Compound; Symmetry; System; Functional; Remark; Result
hexagonal Hf; P6₃/mmc; Bᵢ diffusion, along the fastest diffusion direction, in the (001) plane; RPBE + harmonic transition-state theory on rescaled r²SCAN geometries and vibrations; the same calculation in r2SCAN missed its lab check on diffusivities; "log₁₀ D (D in m²/s) at 100 °C -33.5; log₁₀ D (D in m²/s) at 400 °C -21.0; log₁₀ D (D in m²/s) at 800 °C -15.3; diffusion E_a (local Arrhenius slope, 400 °C) 2.07 eV; log₁₀ of the diffusivity prefactor in m²/s at 400 °C -5.6"
TaSi2; P6222; C migration by the interstitial mechanism, in the fastest direction, along [001]; r²SCAN + harmonic transition-state theory; "not checked against measurements; most of the impurity would be trapped at vacancies, so a measured diffusivity would be lower"; "log₁₀ D (D in m²/s) at 100 °C -16.7; log₁₀ D (D in m²/s) at 400 °C -11.9; log₁₀ D (D in m²/s) at 800 °C -9.6; diffusion E_a (local Arrhenius slope, 400 °C) 0.80 eV; log₁₀ of the diffusivity prefactor in m²/s at 400 °C -5.8"
Pt; Fm-3m; P migration by the interstitial mechanism; r²SCAN+rVV10 + harmonic transition-state theory on rescaled r²SCAN geometries and vibrations; "not checked against measurements; run without spin, though r2SCAN would give the crystal moments; the small cell strains the saddle, raising its energy; most of the impurity would be trapped at vacancies, so a measured diffusivity would be lower"; "log₁₀ D (D in m²/s) at 100 °C -21.6; log₁₀ D (D in m²/s) at 400 °C -14.7; log₁₀ D (D in m²/s) at 800 °C -11.5; diffusion E_a (local Arrhenius slope, 400 °C) 1.14 eV; log₁₀ of the diffusivity prefactor in m²/s at 400 °C -6.2"
tetragonal RuO₂; P4₂/mnm; Pᵢ diffusion, direction of minimum diffusion coefficient: [001]; RPBE + harmonic transition-state theory on rescaled r²SCAN geometries and vibrations; "not checked against measurements; run without spin, though r2SCAN would give the crystal moments; one saddle of the network is mostly a move of host atoms, with an assumed prefactor; a lower path may have been missed; most of the impurity would be trapped at vacancies, so a measured diffusivity would be lower"; "log₁₀ D (D in m²/s) at 100 °C -31.0; log₁₀ D (D in m²/s) at 400 °C -20.4; log₁₀ D (D in m²/s) at 800 °C -15.5; diffusion E_a (local Arrhenius slope, 400 °C) 1.76 eV; log₁₀ of the diffusivity prefactor in m²/s at 400 °C -7.3"
orthorhombic TiSi₂; Cmcm; Cᵢ diffusion, direction of minimum diffusion coefficient: [010]; r²SCAN+rVV10 + harmonic transition-state theory on rescaled r²SCAN geometries and vibrations; "not checked against measurements; most of the impurity would be trapped at vacancies, so a measured diffusivity would be lower"; "log₁₀ D (D in m²/s) at 100 °C -31.8; log₁₀ D (D in m²/s) at 400 °C -20.1; log₁₀ D (D in m²/s) at 800 °C -14.7; diffusion E_a (local Arrhenius slope, 400 °C) 1.95 eV; log₁₀ of the diffusivity prefactor in m²/s at 400 °C -5.5"
added nitrogen atom in amorphous Ru₈₀P₂₀; -; averaged over structural models, excluding tunneling; RPBE + harmonic transition-state theory on rescaled r²SCAN geometries and vibrations; "not checked against measurements; for H in metallic glasses such barriers are mostly above the measured ones; a learned potential made the glass; may be off by several orders of magnitude"; "log₁₀(D/m² s⁻¹) at 25 °C -26.7; log₁₀(D/m² s⁻¹) at 100 °C -22.7; log₁₀(D/m² s⁻¹) at 400 °C -15.5"
tetragonal Ti₂CN; I4₁/amd; Fᵢ diffusion, F on the N site with that N atom displaced, slowest direction, in the (001) plane; RPBE + harmonic transition-state theory on rescaled r²SCAN geometries and vibrations; "not checked against measurements; the lowest interstitial has a host atom off its site, which may take a high barrier to reach; in the undisturbed crystal it would dissolve less, bind to vacancies much more strongly and perhaps move faster; most of the impurity would be trapped at vacancies, so a measured diffusivity would be lower; reaching this path from the most stable site may cost more"; "log₁₀ D (D in m²/s) at 100 °C -39.3; log₁₀ D (D in m²/s) at 400 °C -25.2; log₁₀ D (D in m²/s) at 800 °C -18.6; diffusion E_a (local Arrhenius slope, 400 °C) 2.35 eV; log₁₀ of the diffusivity prefactor in m²/s at 400 °C -7.6"
Ru2Al3; I4/mmm; He migration by the interstitial mechanism, in the fastest direction, within the (001) plane; r²SCAN+rVV10 + harmonic transition-state theory on rescaled r²SCAN geometries and vibrations; "not checked against measurements; most of the impurity would be trapped at vacancies, so a measured diffusivity would be lower; reaching this path from the most stable site may cost more"; "log₁₀ D (D in m²/s) at 100 °C -11.8; log₁₀ D (D in m²/s) at 400 °C -9.3; log₁₀ D (D in m²/s) at 800 °C -8.1; diffusion E_a (local Arrhenius slope, 400 °C) 0.42 eV; log₁₀ of the diffusivity prefactor in m²/s at 400 °C -6.1"
cubic ZrN; Fm-3m; Heᵢ diffusion; r²SCAN+rVV10 + harmonic transition-state theory on rescaled r²SCAN geometries and vibrations; "not checked against measurements; most of the impurity would be trapped at vacancies, so a measured diffusivity would be lower"; "log₁₀ D (D in m²/s) at 100 °C -20.8; log₁₀ D (D in m²/s) at 400 °C -14.3; log₁₀ D (D in m²/s) at 800 °C -11.3; diffusion E_a (local Arrhenius slope, 400 °C) 1.08 eV; log₁₀ of the diffusivity prefactor in m²/s at 400 °C -6.2"
an extra H atom in amorphous Ru70Ta30; -; mean over cells, no tunneling; RPBE + harmonic transition-state theory on rescaled r²SCAN geometries and vibrations; "the same calculation in r2SCAN missed its lab check on diffusion barriers; for H in metallic glasses such barriers are mostly above the measured ones; a learned potential made the glass; may be off by several orders of magnitude"; "log₁₀(D/m² s⁻¹) at 25 °C -16.0; log₁₀(D/m² s⁻¹) at 100 °C -14.1; log₁₀(D/m² s⁻¹) at 400 °C -10.8"
cubic Al; Fm-3m; Arᵢ diffusion, in its equilibrium configuration Ar kicks out a host Al atom and occupies its site; RPBE + harmonic transition-state theory on rescaled r²SCAN geometries and vibrations; "not checked against measurements; the small cell strains the interstitial, raising its energy; the small cell strains the saddle, raising its energy; most of the impurity would be trapped at vacancies, so a measured diffusivity would be lower; reaching this path from the most stable site may cost more"; "log₁₀ D (D in m²/s) at 100 °C -17.3; log₁₀ D (D in m²/s) at 400 °C -12.7; log₁₀ D (D in m²/s) at 800 °C -10.6; diffusion E_a (local Arrhenius slope, 400 °C) 0.76 eV; log₁₀ of the diffusivity prefactor in m²/s at 400 °C -7.1"
hexagonal Os; P6₃/mmc; Fᵢ diffusion, along [001], the fastest diffusion direction; PBEsol + harmonic transition-state theory on rescaled r²SCAN geometries and vibrations; "not checked against measurements; most of the impurity would be trapped at vacancies, so a measured diffusivity would be lower; reaching this path from the most stable site may cost more"; "log₁₀ D (D in m²/s) at 100 °C -19.6; log₁₀ D (D in m²/s) at 400 °C -13.6; log₁₀ D (D in m²/s) at 800 °C -10.8; diffusion E_a (local Arrhenius slope, 400 °C) 1.01 eV; log₁₀ of the diffusivity prefactor in m²/s at 400 °C -6.0"
cubic Au; Fm-3m; Clᵢ diffusion; r²SCAN + harmonic transition-state theory; "not checked against measurements; the small cell strains the interstitial, raising its energy; the small cell strains the saddle, raising its energy; the barrier differs much at the rougher settings that chose the path; most of the impurity would be trapped at vacancies, so a measured diffusivity would be lower"; "log₁₀ D (D in m²/s) at 100 °C -10.7; log₁₀ D (D in m²/s) at 400 °C -8.6; log₁₀ D (D in m²/s) at 800 °C -7.6; diffusion E_a (local Arrhenius slope, 400 °C) 0.35 eV; log₁₀ of the diffusivity prefactor in m²/s at 400 °C -6.0"
VN; P-6m2; Cl migration by the interstitial mechanism, at rest Cl takes a site of N and pushes that atom out, in the fastest direction, along [001]; RPBE + harmonic transition-state theory on rescaled r²SCAN geometries and vibrations; "not checked against measurements; the lowest interstitial has a host atom off its site, which may take a high barrier to reach; in the undisturbed crystal it would dissolve less, bind to vacancies much more strongly and perhaps move faster; the small cell strains the interstitial, raising its energy; the small cell strains the saddle, raising its energy; one saddle of the network is mostly a move of host atoms, with an assumed prefactor; a lower path may have been missed; most of the impurity would be trapped at vacancies, so a measured diffusivity would be lower"; "log₁₀ D (D in m²/s) at 100 °C -69.9; log₁₀ D (D in m²/s) at 400 °C -42.1; log₁₀ D (D in m²/s) at 800 °C -28.9; diffusion E_a (local Arrhenius slope, 400 °C) 4.66 eV; log₁₀ of the diffusivity prefactor in m²/s at 400 °C -7.1"
tetragonal Al₃Nb; I4/mmm; Pᵢ diffusion, along the fastest diffusion direction, in the (001) plane; RPBE + harmonic transition-state theory on rescaled r²SCAN geometries and vibrations; "not checked against measurements; most of the impurity would be trapped at vacancies, so a measured diffusivity would be lower"; "log₁₀ D (D in m²/s) at 100 °C -14.6; log₁₀ D (D in m²/s) at 400 °C -11.0; log₁₀ D (D in m²/s) at 800 °C -9.3; diffusion E_a (local Arrhenius slope, 400 °C) 0.60 eV; log₁₀ of the diffusivity prefactor in m²/s at 400 °C -6.5"
Ni2Si; Pnma; He migration by the interstitial mechanism, in the fastest direction, along [010]; PBEsol + harmonic transition-state theory on rescaled r²SCAN geometries and vibrations; "not checked against measurements; an unconverged hop may be higher; most of the impurity would be trapped at vacancies, so a measured diffusivity would be lower"; "log₁₀ D (D in m²/s) at 100 °C -10.0; log₁₀ D (D in m²/s) at 400 °C -8.1; log₁₀ D (D in m²/s) at 800 °C -7.2; diffusion E_a (local Arrhenius slope, 400 °C) 0.32 eV; log₁₀ of the diffusivity prefactor in m²/s at 400 °C -5.8"
orthorhombic ZrSi₂; Cmcm; Heᵢ diffusion, along [001], the fastest diffusion direction; PBEsol + harmonic transition-state theory on rescaled r²SCAN geometries and vibrations; "not checked against measurements; most of the impurity would be trapped at vacancies, so a measured diffusivity would be lower; reaching this path from the most stable site may cost more"; "log₁₀ D (D in m²/s) at 100 °C -23.1; log₁₀ D (D in m²/s) at 400 °C -15.6; log₁₀ D (D in m²/s) at 800 °C -11.9; diffusion E_a (local Arrhenius slope, 400 °C) 1.27 eV; log₁₀ of the diffusivity prefactor in m²/s at 400 °C -6.0"
orthorhombic RhSi; Pnma; Brᵢ diffusion, Br on the Si site with that atom kicked out in the ground state, along the fastest diffusion direction, [010]; r²SCAN+rVV10 + harmonic transition-state theory on rescaled r²SCAN geometries and vibrations; "not checked against measurements; the lowest interstitial has a host atom off its site, which may take a high barrier to reach; the small cell strains the interstitial, raising its energy; the small cell strains the saddle, raising its energy; a lower path may have been missed; most of the impurity would be trapped at vacancies, so a measured diffusivity would be lower"; "log₁₀ D (D in m²/s) at 100 °C -36.7; log₁₀ D (D in m²/s) at 400 °C -23.4; log₁₀ D (D in m²/s) at 800 °C -17.3; diffusion E_a (local Arrhenius slope, 400 °C) 2.21 eV; log₁₀ of the diffusivity prefactor in m²/s at 400 °C -6.9"
tetragonal WSi₂; I4/mmm; Heᵢ diffusion, along the fastest diffusion direction, in the (001) plane; r²SCAN+rVV10 + harmonic transition-state theory on rescaled r²SCAN geometries and vibrations; "not checked against measurements; most of the impurity would be trapped at vacancies, so a measured diffusivity would be lower"; "log₁₀ D (D in m²/s) at 100 °C -13.4; log₁₀ D (D in m²/s) at 400 °C -10.0; log₁₀ D (D in m²/s) at 800 °C -8.5; diffusion E_a (local Arrhenius slope, 400 °C) 0.56 eV; log₁₀ of the diffusivity prefactor in m²/s at 400 °C -5.8"
trigonal Ta₂N; P-31m; Sᵢ diffusion, S on the N site with that atom kicked out in the ground state, along the fastest diffusion direction, in the (001) plane; RPBE + harmonic transition-state theory on rescaled r²SCAN geometries and vibrations; "not checked against measurements; the lowest interstitial has a host atom off its site, which may take a high barrier to reach; in the undisturbed crystal it would dissolve less, bind to vacancies more strongly and perhaps move faster; one saddle of the network is mostly a move of host atoms, with an assumed prefactor; most of the impurity would be trapped at vacancies, so a measured diffusivity would be lower; reaching this path from the most stable site may cost more"; "log₁₀ D (D in m²/s) at 100 °C -29.3; log₁₀ D (D in m²/s) at 400 °C -19.1; log₁₀ D (D in m²/s) at 800 °C -14.4; diffusion E_a (local Arrhenius slope, 400 °C) 1.70 eV; log₁₀ of the diffusivity prefactor in m²/s at 400 °C -6.4"
hexagonal WC; P-6m2; Oᵢ diffusion, direction of slowest transport, nearly the same in all directions; r²SCAN + harmonic transition-state theory; "not checked against measurements; a lower path may have been missed; most of the impurity would be trapped at vacancies, so a measured diffusivity would be lower"; "log₁₀ D (D in m²/s) at 100 °C -44.3; log₁₀ D (D in m²/s) at 400 °C -27.0; log₁₀ D (D in m²/s) at 800 °C -19.0; diffusion E_a (local Arrhenius slope, 400 °C) 2.88 eV; log₁₀ of the diffusivity prefactor in m²/s at 400 °C -5.5"